## monoclinic Cr2PdPt6 (C2/m, no. 12)
DFT-r2SCAN results
magnitude of the Cr spin magnetic moment with spin-orbit coupling: 3.05 μ_B

## CrVWO6 (P-31c)
r²SCAN+U results
magnitude of the Cr spin magnetic moment with spin-orbit coupling: 2.41 μ_B
magnitude of the V spin magnetic moment with spin-orbit coupling: 1.59 μ_B
net spin moment with SOC: 5.00 μB per formula unit

## trigonal MgGeIrO6 (P-31c, no. 163)
DFT-r2SCAN results
magnitude of the Ir spin magnetic moment with spin-orbit coupling: 0.94 μ_B
magnitude of the O spin magnetic moment with spin-orbit coupling: 0.15 μ_B

## monoclinic Na3Tl2US6 (C2/m, no. 12)
DFT-r2SCAN results
magnitude of the U spin magnetic moment with spin-orbit coupling: 0.44 μ_B
net spin moment with SOC: 0.75 μB per formula unit

## triclinic KPuGe2Br8 (P-1, no. 2)
r²SCAN+rVV10 results
magnitude of the Pu spin magnetic moment with spin-orbit coupling: 4.63 μ_B
net spin moment with SOC: 4.85 μB per formula unit

## trigonal AcFeIO6 (P312, no. 149)
DFT-r2SCAN results
magnitude of the Fe spin magnetic moment with spin-orbit coupling: 3.80 μ_B

## rhombohedral K3Ba3IrO8 (R-3m, no. 166)
DFT-r2SCAN results
magnitude of the Ir spin magnetic moment with spin-orbit coupling: 0.80 μ_B
net spin moment with SOC: 1.87 μB per formula unit

## cubic MnPd2Au (Fm-3m, no. 225)
DFT-r2SCAN results
magnitude of the Mn spin magnetic moment with spin-orbit coupling: 4.29 μ_B

## CuCdNp2O8 (Cmmm)
DFT-r2SCAN results
magnitude of the Cu spin magnetic moment with spin-orbit coupling: 0.66 μ_B
magnitude of the Np spin magnetic moment with spin-orbit coupling: 0.85 μ_B

## BaCoSb2 (Cmcm)
r²SCAN+rVV10 results
magnitude of the Co spin magnetic moment with spin-orbit coupling: 1.20 μ_B

## cubic Ba2GdPuO6 (Fm-3m, no. 225)
r²SCAN+U results
magnitude of the Gd spin magnetic moment with spin-orbit coupling: 6.79 μ_B
magnitude of the Pu spin magnetic moment with spin-orbit coupling: 2.58 μ_B

## monoclinic LiWF5 (C2/c, no. 15)
r²SCAN+U results
magnitude of the W spin magnetic moment with spin-orbit coupling: 0.89 μ_B

## Ca2Ir2Zn (C2/c)
DFT-r2SCAN results
magnitude of the Ir spin magnetic moment with spin-orbit coupling: 0.21 μ_B
net spin moment with SOC: 0.43 μB per formula unit

## rhombohedral La6CoIr (R-3, no. 148)
DFT-r2SCAN results
magnitude of the Co spin magnetic moment with spin-orbit coupling: 0.26 μ_B
net spin moment with SOC: 0.38 μB per formula unit

## monoclinic Zr3VTe8 (C2/m, no. 12)
r²SCAN+rVV10 results
magnitude of the V spin magnetic moment with spin-orbit coupling: 1.94 μ_B
net spin moment with SOC: 1.89 μB per formula unit

## triclinic Li2AgPuCl8 (P-1, no. 2)
r²SCAN+rVV10 results
magnitude of the Ag spin magnetic moment with spin-orbit coupling: 0.35 μ_B
magnitude of the Pu spin magnetic moment with spin-orbit coupling: 3.66 μ_B